Computed values

Task: estimate the rev-vdW-DF2 result for adsorbed Al(CH$_3$)Cl on Mo(110) (remark: this method missed its lab check; a pose with a barely broken bond is lower; some starts fell apart, so it may be short-lived).
Answer: formation energy w.r.t. Al(s) + CH$_4$(g) + HCl(g) + H$_2$(g) -1.84 eV